tungsten ruthenium silicide WRu5Si4 (P4/mmm) / r²SCAN / states at the Fermi level 0.25 per eV per atom
Sr-Ca-Pd-Pt compound Sr2CaPd6Pt3 (R-3m) / r²SCAN / states at the Fermi level 0.82 per eV per atom